Relaxed structures from a DFT study of Si on N's site in Al7BN8 (Cm)

They can include metastable forms and reference structures, such as a clean host or a free molecule. Learned potentials proposed many of the starting structures, and made any amorphous part.

A periodic cell (Al42B6N47Si, charge +2, atomic moments summing to 0.5 μB), relaxed in r2SCAN with forces of up to 0.36 eV/Å left:
96
Lattice="9.7657 0 0.0055 4.8829 -9.1373 0.0027 -0.0177 0 -10.5579" pbc="T T T"
N 7.984 -9.136 -10.482
Al 9.869 -9.136 -10.536
Al 5.013 -6.108 -10.508
N 12.909 -6.12 -10.536
N 8.009 -3.029 -10.525
Al 9.744 0 -10.518
Al 2.505 -1.607 -9.804
N 10.368 -7.588 -9.652
Al 12.24 -7.597 -9.675
Al 2.487 -4.643 -9.659
N 5.448 -1.561 -9.667
Al 7.304 -1.546 -9.69
Al 7.399 -7.6 -9.604
N 10.366 -4.61 -9.627
N 5.473 -4.544 -9.628
Al 7.35 -4.517 -9.644
N 10.372 -1.52 -9.592
N 5.509 -7.67 -9.532
N 3.045 -1.807 -8.001
Al 9.984 -7.576 -7.858
Al 9.8 -4.661 -7.863
Al 4.93 -4.589 -7.86
Al 9.58 -1.857 -7.921
Al 4.952 -1.578 -7.887
Al 4.826 -7.529 -7.81
N 12.711 -7.511 -7.799
N 8.102 -7.407 -7.759
N 3.035 -4.82 -7.809
N 7.892 -4.36 -7.801
N 7.783 -1.666 -7.813
Si 1.776 -0.73 -7.411
N 5.543 -6.078 -6.964
N 10.621 -6.092 -6.966
B 12.215 -6.105 -6.983
Al 2.461 -3.277 -6.983
N 10.376 -3.192 -6.969
N 5.67 -3.072 -6.996
B 7.268 -3.044 -6.989
N 5.476 -0.029 -7.016
Al 7.341 -0.017 -6.982
Al 7.367 -5.899 -6.919
B 7.681 -8.445 -6.812
N 7.923 -8.936 -5.375
N 12.752 -6.076 -5.379
N 7.838 -3.01 -5.386
N 3.1 -3.016 -5.279
Al 4.889 -9.078 -5.222
Al 9.833 -9.092 -5.249
N 12.812 -9.12 -5.24
Al 4.87 -6.066 -5.245
Al 9.889 -6.056 -5.226
N 8.007 -6.013 -5.211
Al 4.981 -3.034 -5.247
Al 9.738 -3.045 -5.25
Al 2.492 -1.513 -4.375
N 5.455 -1.481 -4.356
N 10.376 -1.489 -4.403
N 5.488 -7.571 -4.329
N 10.379 -7.596 -4.332
Al 12.245 -7.606 -4.338
Al 7.362 -7.459 -4.268
N 5.482 -4.569 -4.338
Al 2.486 -4.52 -4.349
Al 7.359 -4.54 -4.318
N 10.376 -4.515 -4.329
Al 7.337 -1.483 -4.343
Al 9.844 -7.588 -2.555
Al 4.952 -4.553 -2.562
Al 9.826 -4.574 -2.566
Al 4.94 -1.52 -2.571
Al 9.842 -1.487 -2.581
N 12.796 -7.743 -2.507
Al 4.937 -7.621 -2.541
N 7.924 -7.454 -2.467
N 7.914 -4.678 -2.491
N 3.034 -4.441 -2.534
N 3.027 -1.609 -2.536
N 7.922 -1.384 -2.523
N 5.541 -9.129 -1.678
Al 7.381 -9.107 -1.682
N 10.585 -9.129 -1.729
B 12.22 -9.129 -1.725
N 5.705 -6.089 -1.71
B 7.335 -6.073 -1.688
N 10.431 -6.075 -1.704
Al 12.269 -6.089 -1.698
B 2.451 -3.092 -1.75
N 5.545 -3.034 -1.722
Al 7.384 -3.028 -1.699
N 10.585 -3.032 -1.748
N 2.976 -3.115 -0.209
N 7.856 -6.074 -0.099
N 7.87 -0.008 -0.112
Al 9.755 -6.093 -0.005
Al 4.876 -3.071 -0.023
Al 9.894 -3.083 -0.003

A periodic cell (Al42B6N47Si, charge +1, atomic moments summing to 1.1 μB), relaxed in r2SCAN with forces of up to 0.29 eV/Å left:
96
Lattice="9.7657 0 0.0055 4.8829 -9.1373 0.0027 -0.0177 0 -10.5579" pbc="T T T"
Al 4.872 -9.136 -10.539
N 7.983 -9.13 -10.48
Al 9.862 -9.131 -10.523
Al 5.014 -6.062 -10.535
Al 9.744 -6.089 -10.547
N 12.906 -6.089 -10.528
N 8.004 -3.045 -10.532
Al 12.234 -7.579 -9.68
Al 2.469 -1.561 -9.702
N 10.337 -1.557 -9.705
N 5.477 -1.539 -9.662
Al 7.32 -1.546 -9.695
N 5.503 -7.617 -9.612
Al 7.398 -7.62 -9.586
N 10.367 -7.584 -9.637
Al 2.49 -4.603 -9.644
N 10.369 -4.602 -9.623
N 5.469 -4.519 -9.619
Al 7.349 -4.517 -9.634
Al 9.61 -1.889 -8.034
N 3.09 -1.72 -7.983
Al 4.799 -7.429 -7.911
Al 9.825 -4.645 -7.851
Al 4.944 -1.544 -7.878
Al 9.983 -7.596 -7.833
N 12.718 -7.49 -7.807
N 3.025 -4.765 -7.786
Al 4.926 -4.539 -7.845
N 7.91 -4.397 -7.797
N 7.808 -1.688 -7.827
N 8.098 -7.544 -7.703
Si 1.158 -0.241 -7.18
N 5.543 -6.052 -6.981
N 10.62 -6.086 -6.962
B 12.213 -6.062 -6.969
N 10.394 -3.152 -6.984
Al 2.479 -3.127 -7
N 5.695 -3.049 -6.989
B 7.286 -3.036 -6.992
N 5.541 -0.025 -6.99
Al 7.394 -0.026 -6.982
Al 7.381 -5.961 -6.932
B 7.654 -8.566 -6.682
N 12.77 -6.061 -5.381
N 7.864 -3.004 -5.385
N 8.03 -8.96 -5.277
Al 4.889 -6.053 -5.253
N 3.117 -2.995 -5.266
Al 9.763 -3.022 -5.264
Al 9.899 -9.086 -5.222
N 12.832 -9.109 -5.216
Al 9.895 -6.054 -5.225
N 8.012 -6.023 -5.211
Al 4.994 -3.015 -5.247
Al 4.892 -9.092 -5.085
Al 2.499 -4.497 -4.361
Al 2.526 -1.489 -4.365
N 10.415 -7.572 -4.31
Al 12.266 -7.582 -4.328
N 5.509 -7.545 -4.308
Al 7.395 -7.474 -4.253
N 5.499 -4.555 -4.344
Al 7.375 -4.537 -4.33
N 10.387 -4.511 -4.346
N 5.498 -1.484 -4.33
Al 7.364 -1.488 -4.328
N 10.4 -1.511 -4.338
Al 9.843 -4.573 -2.582
Al 4.962 -4.533 -2.571
Al 4.953 -1.511 -2.558
N 12.816 -7.722 -2.496
Al 4.956 -7.594 -2.526
Al 9.859 -7.579 -2.543
N 7.938 -7.447 -2.45
N 7.931 -4.674 -2.496
N 3.05 -4.431 -2.533
N 3.044 -1.608 -2.519
Al 9.859 -1.498 -2.546
N 7.938 -1.38 -2.503
N 10.599 -3.049 -1.762
N 5.553 -9.114 -1.695
Al 7.391 -9.111 -1.665
N 10.594 -9.117 -1.718
B 12.23 -9.119 -1.703
N 5.721 -6.061 -1.718
B 7.349 -6.069 -1.681
N 10.438 -6.064 -1.692
Al 12.276 -6.065 -1.693
B 2.464 -3.062 -1.733
N 5.548 -3.025 -1.711
Al 7.383 -3.031 -1.696
N 2.973 -3.077 -0.185
N 12.76 -9.128 -0.112
N 7.866 -6.073 -0.08
Al 9.894 -3.098 -0.039
Al 4.865 -3.035 -0.006

A periodic cell (Al42B6N47Si, charge +1, atomic moments summing to 1 μB), relaxed in r2SCAN with forces of up to 0.31 eV/Å left:
96
Lattice="9.7657 0 0.0055 4.8829 -9.1373 0.0027 -0.0177 0 -10.5579" pbc="T T T"
Al 4.998 -6.101 -10.526
N 12.892 -6.112 -10.538
N 7.974 -3.06 -10.538
N 3.088 -0.008 -10.484
Al 4.968 -0.007 -10.531
Al 9.734 -0.018 -10.548
Al 2.436 -1.589 -9.759
Al 12.237 -7.596 -9.671
Al 2.472 -4.63 -9.66
N 5.439 -1.561 -9.655
Al 7.296 -1.561 -9.696
N 10.307 -1.584 -9.726
N 5.484 -7.655 -9.597
Al 7.375 -7.635 -9.575
N 10.359 -7.602 -9.639
N 10.35 -4.621 -9.639
N 5.455 -4.545 -9.631
Al 7.33 -4.534 -9.642
Al 9.597 -1.86 -8.023
N 2.985 -1.698 -7.973
Al 9.804 -4.657 -7.868
Al 4.921 -4.59 -7.859
Al 4.901 -1.554 -7.876
Al 4.861 -7.574 -7.844
Al 9.976 -7.595 -7.838
N 12.736 -7.513 -7.807
N 3.022 -4.78 -7.805
N 7.888 -4.388 -7.805
N 7.794 -1.686 -7.832
N 8.1 -7.494 -7.69
Si 1.546 -0.538 -7.328
N 5.545 -6.091 -6.988
N 10.627 -6.094 -6.973
B 12.223 -6.085 -6.983
Al 2.452 -3.188 -6.998
N 10.367 -3.174 -6.998
N 5.663 -3.066 -7.008
B 7.27 -3.042 -7.007
N 5.508 -0.036 -6.994
Al 7.369 -0.031 -6.991
Al 7.372 -5.937 -6.922
B 7.671 -8.488 -6.633
N 12.77 -6.065 -5.392
N 7.849 -3.009 -5.396
Al 4.887 -6.071 -5.264
N 3.11 -2.997 -5.281
Al 4.99 -3.024 -5.254
Al 9.752 -3.03 -5.273
Al 4.946 -9.095 -5.239
Al 9.896 -9.084 -5.215
N 12.849 -9.121 -5.245
N 8.034 -8.919 -5.235
Al 9.902 -6.061 -5.232
N 8.016 -6.015 -5.206
N 5.491 -4.568 -4.351
Al 2.496 -4.505 -4.367
N 10.384 -4.514 -4.354
Al 2.51 -1.487 -4.374
N 10.387 -1.503 -4.376
N 5.507 -7.566 -4.33
N 10.433 -7.574 -4.317
Al 12.288 -7.599 -4.344
Al 7.368 -4.534 -4.33
N 5.494 -1.489 -4.341
Al 7.369 -1.484 -4.345
Al 7.385 -7.451 -4.233
Al 9.86 -7.589 -2.554
Al 4.954 -4.553 -2.574
Al 9.833 -4.584 -2.591
Al 4.943 -1.524 -2.57
Al 9.85 -1.5 -2.579
N 12.809 -7.74 -2.504
Al 4.947 -7.62 -2.549
N 7.919 -4.682 -2.496
N 3.04 -4.445 -2.542
N 3.033 -1.617 -2.526
N 7.928 -1.39 -2.516
N 7.937 -7.45 -2.443
N 10.585 -3.056 -1.777
N 5.545 -9.129 -1.702
Al 7.381 -9.116 -1.674
N 10.582 -9.132 -1.724
B 12.22 -9.134 -1.716
N 5.708 -6.084 -1.72
B 7.339 -6.085 -1.678
N 10.429 -6.075 -1.7
Al 12.267 -6.086 -1.702
B 2.451 -3.083 -1.748
N 5.535 -3.038 -1.72
Al 7.371 -3.037 -1.706
N 2.962 -3.1 -0.197
N 7.851 -6.092 -0.078
Al 9.862 -3.119 -0.054
N 7.854 -0.009 -0.121
Al 9.748 -6.11 0.002
Al 4.856 -3.063 -0.017

A periodic cell (Al42B6N47Si, charge +3), relaxed in r2SCAN with forces of up to 0.25 eV/Å left:
96
Lattice="9.7657 0 0.0055 4.8829 -9.1373 0.0027 -0.0177 0 -10.5579" pbc="T T T"
Al 4.856 -3.137 -10.522
N 8.005 -3.117 -10.549
N 3.148 -0.071 -10.526
Al 5.011 -0.07 -10.524
Al 9.774 -0.101 -10.512
N 12.993 -6.147 -10.363
Al 7.477 -4.704 -9.823
Al 12.267 -7.742 -9.697
N 10.305 -4.669 -9.663
N 10.415 -1.651 -9.726
Al 2.5 -1.557 -9.664
Al 7.336 -1.644 -9.664
Al 7.443 -7.739 -9.614
N 10.405 -7.646 -9.609
N 5.512 -4.642 -9.557
Al 12.146 -4.609 -9.649
N 5.474 -1.627 -9.611
N 5.554 -7.724 -9.449
Al 4.127 -6.062 -8.211
N 13.044 -7.742 -7.964
N 7.872 -4.872 -8.009
Al 9.697 -1.645 -8.027
Al 9.724 -4.596 -7.889
Al 4.989 -1.486 -7.851
Si 4.984 -8.464 -7.825
N 8.004 -7.902 -7.759
Al 9.919 -7.607 -7.83
N 2.851 -4.768 -7.756
Al 6.048 -4.382 -7.793
N 7.82 -1.729 -7.754
N 3.062 -1.399 -7.757
N 10.467 -9.114 -6.971
Al 12.303 -9.131 -6.977
Al 7.337 -6.346 -6.965
N 5.507 -5.925 -6.997
N 10.365 -3.051 -7.04
Al 2.464 -3.044 -6.968
B 2.961 -0.063 -6.974
N 10.526 -6.055 -6.932
N 5.77 -2.865 -6.85
B 11.966 -5.73 -6.707
B 7.235 -2.58 -6.672
N 12.685 -6.017 -5.375
N 7.868 -2.957 -5.352
N 3.04 -0.007 -5.441
Al 4.982 -8.999 -5.295
N 7.968 -6.101 -5.263
Al 4.861 -6.036 -5.286
Al 9.775 -2.987 -5.285
Al 9.846 -9.124 -5.222
N 12.868 -9.097 -5.235
Al 9.818 -6.078 -5.183
N 3.092 -3.042 -5.243
Al 4.948 -3.03 -5.167
Al 7.354 -4.596 -4.364
N 10.341 -4.508 -4.356
Al 2.495 -1.537 -4.363
N 10.389 -1.448 -4.423
Al 7.367 -7.582 -4.346
N 10.378 -7.612 -4.324
Al 12.244 -7.607 -4.324
N 5.488 -7.522 -4.335
N 5.482 -4.569 -4.33
Al 2.455 -4.491 -4.283
N 5.492 -1.488 -4.298
Al 7.373 -1.428 -4.278
Al 4.953 -7.656 -2.566
Al 4.97 -4.588 -2.553
Al 9.836 -4.615 -2.575
Al 9.866 -1.507 -2.598
N 12.815 -7.755 -2.478
Al 9.866 -7.644 -2.547
N 7.943 -7.546 -2.54
N 7.926 -4.746 -2.529
N 3.053 -4.473 -2.474
N 3.033 -1.687 -2.514
Al 4.948 -1.567 -2.526
N 7.946 -1.417 -2.497
B 7.373 -6.184 -1.767
N 10.604 -3.074 -1.787
N 5.732 -6.139 -1.738
N 10.473 -6.121 -1.697
B 2.457 -3.079 -1.726
N 5.55 -3.087 -1.673
Al 7.388 -3.081 -1.721
B 7.359 -0.064 -1.701
N 0.673 -0.01 -1.687
Al 2.511 -0.037 -1.692
N 5.728 -0.038 -1.705
Al 12.317 -6.118 -1.637
N 7.879 -6.243 -0.206
N 2.992 -3.119 -0.092
Al 9.899 -3.133 -0.059
N 7.889 -0.101 -0.133
Al 5.166 -6.193 0
Al 9.779 -6.183 -0.016

A periodic cell (Al105B15N119Si, charge -1), relaxed in r2SCAN with forces of up to 0.14 eV/Å left:
240
Lattice="9.7746 -9.1373 5.2844 -9.7746 -9.1373 -5.2844 4.8652 -9.1373 -10.5552" pbc="T T T"
Al -4.991 -16.497 -13.255
Al 0.066 -22.847 -13.122
N -1.706 -19.725 -13.1
N -1.706 -16.826 -13.1
Al 0.067 -13.704 -13.122
N 0.853 -21.333 -12.275
B -2.16 -18.275 -12.301
N 0.705 -18.275 -12.264
Al -2.391 -15.244 -12.269
N 0.854 -15.218 -12.275
N -4.234 -15.116 -12.286
N 2.997 -21.316 -10.673
N 2.997 -15.234 -10.673
N -1.916 -12.193 -10.671
N -1.779 -18.275 -10.627
Al -4.892 -15.259 -10.567
Al -0.023 -12.201 -10.554
N 3.124 -24.345 -10.541
Al 0.119 -21.305 -10.532
Al 0.072 -18.275 -10.53
N 3.15 -18.275 -10.518
N -1.762 -15.247 -10.533
Al 0.119 -15.245 -10.532
N 3.124 -12.205 -10.541
Al 4.881 -9.138 -10.505
N 5.493 -25.84 -9.702
N 0.576 -10.693 -9.653
Al 2.445 -10.715 -9.673
N 5.493 -10.711 -9.701
Al 2.483 -22.859 -9.644
N 5.501 -22.797 -9.637
N 0.651 -19.785 -9.616
Al 2.518 -19.772 -9.63
N 5.502 -19.819 -9.621
N 0.651 -16.765 -9.616
Al 2.517 -16.779 -9.629
Al -2.4 -16.746 -9.642
N 5.502 -16.731 -9.621
Al -2.405 -13.758 -9.645
N 5.501 -13.753 -9.637
N -4.281 -13.74 -9.634
N 0.602 -13.694 -9.634
Al 2.484 -13.692 -9.644
N -4.284 -16.689 -9.525
Al 4.783 -10.915 -7.97
Al 4.953 -22.775 -7.859
Al 0.074 -19.803 -7.85
Al 0.074 -16.747 -7.85
Al 4.953 -13.775 -7.858
Al -4.799 -13.699 -7.853
Al 0.059 -13.74 -7.856
Al 0.102 -10.648 -7.852
N 3.028 -22.926 -7.807
N 7.93 -22.711 -7.784
N 7.933 -19.919 -7.783
Al 4.961 -19.771 -7.843
Al 9.846 -19.812 -7.834
N 3.05 -19.664 -7.784
N 3.05 -16.886 -7.784
Al 4.961 -16.779 -7.843
Al 9.846 -16.739 -7.835
N -1.841 -16.631 -7.786
N 7.933 -16.632 -7.782
N -1.851 -13.843 -7.798
N 7.93 -13.839 -7.784
N 3.028 -13.624 -7.807
N 2.911 -10.894 -7.833
N -6.719 -10.783 -7.79
Al -4.801 -10.67 -7.848
N -1.827 -10.534 -7.794
N 2.912 -7.381 -7.833
N 0.658 -21.309 -6.98
Al 2.497 -21.304 -6.97
N 5.715 -21.281 -7
B 7.342 -21.318 -6.983
N 10.43 -21.327 -6.98
N 0.832 -18.275 -7.002
B 2.463 -18.275 -6.985
N 5.551 -18.275 -6.975
Al 7.388 -18.276 -6.968
N 10.593 -18.275 -6.998
N 5.716 -15.269 -7
N -4.052 -15.213 -6.969
B -2.426 -15.231 -6.983
N 0.658 -15.241 -6.98
Al 2.497 -15.246 -6.97
B 7.342 -15.233 -6.983
N 10.43 -15.224 -6.98
N 5.541 -12.297 -7.001
B -7.298 -12.189 -6.995
N -4.212 -12.184 -6.993
Al -2.371 -12.185 -6.984
N 0.786 -12.216 -7.008
B 2.403 -12.203 -7.019
Al 7.384 -12.17 -6.986
N -4.047 -9.138 -7.008
B -2.409 -9.138 -6.994
N 0.722 -9.138 -7.005
Al 2.621 -9.138 -6.983
Si 5.672 -9.138 -7.028
N 2.991 -18.275 -5.384
N 12.741 -18.275 -5.371
N -1.891 -15.232 -5.383
N 7.859 -15.221 -5.386
N -6.764 -12.189 -5.399
N 2.972 -12.181 -5.396
N -1.854 -9.138 -5.412
N 2.972 -6.093 -5.396
Al 4.892 -18.275 -5.259
Al 0.007 -15.236 -5.263
Al 9.752 -15.212 -5.27
Al -4.866 -12.176 -5.272
N -1.74 -12.196 -5.258
Al 0.127 -12.2 -5.254
Al 4.883 -12.153 -5.283
Al 0.051 -9.137 -5.291
Al 0.127 -6.075 -5.255
N 3.144 -21.314 -5.246
Al 5.023 -21.323 -5.243
Al 0.141 -18.275 -5.245
N 8.01 -18.275 -5.243
Al 9.879 -18.275 -5.25
N 3.144 -15.235 -5.246
Al 5.023 -15.227 -5.243
N 8.012 -12.166 -5.249
N -6.623 -9.138 -5.234
Al -4.737 -9.138 -5.246
N 3.013 -9.137 -5.167
Al 4.857 -9.137 -4.99
Al -2.374 -16.785 -4.353
N 10.351 -16.72 -4.368
Al 12.22 -16.698 -4.388
Al -2.378 -13.673 -4.359
N 0.633 -13.736 -4.358
Al 2.517 -13.736 -4.362
N 5.493 -13.673 -4.35
Al 7.37 -13.656 -4.362
N 10.376 -13.719 -4.35
N -4.207 -10.683 -4.375
Al -2.337 -10.687 -4.38
Al 7.375 -10.667 -4.358
N -4.207 -7.593 -4.375
Al -2.337 -7.588 -4.38
N 0.633 -4.539 -4.358
Al 2.516 -4.538 -4.362
N 0.626 -19.819 -4.341
Al 2.507 -19.828 -4.349
N 5.507 -19.774 -4.341
Al 7.39 -19.77 -4.349
N 5.507 -16.776 -4.341
Al 7.39 -16.78 -4.349
N 0.625 -16.731 -4.341
Al 2.507 -16.722 -4.348
N -4.256 -13.671 -4.34
N 0.589 -10.654 -4.345
Al 2.459 -10.655 -4.331
Al -7.264 -10.639 -4.344
Al -7.264 -7.637 -4.344
N 0.589 -7.621 -4.346
Al 2.459 -7.619 -4.331
N 5.491 -10.723 -4.24
Al 0.092 -16.765 -2.559
Al 9.877 -16.764 -2.567
Al 4.973 -16.743 -2.563
Al 0.096 -13.687 -2.589
Al 4.976 -13.713 -2.568
Al 9.833 -13.673 -2.572
Al -4.702 -10.666 -2.59
Al 0.083 -10.675 -2.568
Al -4.703 -7.61 -2.59
Al 0.084 -7.601 -2.568
Al 0.096 -4.588 -2.589
N -1.83 -16.876 -2.508
N 7.947 -16.878 -2.51
N 3.055 -16.629 -2.506
N 3.059 -13.827 -2.512
N -1.817 -13.58 -2.522
N 7.923 -13.569 -2.514
N -1.822 -10.788 -2.516
N 7.934 -10.783 -2.501
Al 4.961 -10.671 -2.496
N 3.041 -10.538 -2.486
N 3.041 -7.737 -2.486
Al 4.961 -7.604 -2.496
N -1.822 -7.488 -2.516
N -1.817 -4.696 -2.522
N 3.059 -4.448 -2.512
N 0.847 -15.211 -1.758
N 0.847 -3.064 -1.757
N 0.67 -18.275 -1.69
Al 2.511 -18.275 -1.675
Al -2.37 -15.219 -1.709
B 2.477 -15.224 -1.711
N 5.562 -15.228 -1.709
Al 7.403 -15.227 -1.699
N 10.561 -15.196 -1.724
B 12.178 -15.209 -1.735
B -2.399 -12.191 -1.707
N 0.679 -12.182 -1.71
Al 2.518 -12.19 -1.683
N 5.722 -12.2 -1.685
B 7.348 -12.182 -1.698
Al -2.334 -9.138 -1.694
N 0.832 -9.138 -1.725
B 2.463 -9.137 -1.698
N 5.551 -9.138 -1.667
Al 7.395 -9.138 -1.684
B -2.399 -6.085 -1.707
N 0.679 -6.093 -1.71
Al 2.518 -6.085 -1.682
Al -2.37 -3.057 -1.708
N 3.01 -15.224 -0.115
N 7.884 -12.181 -0.098
N 2.994 -9.138 -0.095
Al 0.142 -15.182 -0.022
Al 4.909 -15.237 0.012
N 8.034 -15.216 0.026
Al 0.022 -12.172 0.004
N 3.156 -12.184 0.043
Al 9.781 -12.177 0.021
Al 0.158 -9.138 0.034
Al 4.895 -9.138 0.042
N 8.037 -9.138 0.043
Al 0.022 -6.104 0.004
N 3.156 -6.092 0.043
Al 0.142 -3.093 -0.021
Al 5.031 -12.194 0.059
Al 5.031 -6.081 0.059
Al 2.519 -13.679 0.928
N 5.519 -13.742 0.945
Al 7.396 -13.739 0.925
Al 2.517 -10.695 0.932
N 5.518 -10.639 0.947
Al 7.4 -10.628 0.932
Al 2.517 -7.581 0.932
N 5.518 -7.637 0.946
Al 2.519 -4.597 0.928
Al 9.867 -10.647 2.725
N 7.945 -10.537 2.777
B 7.36 -9.138 3.579
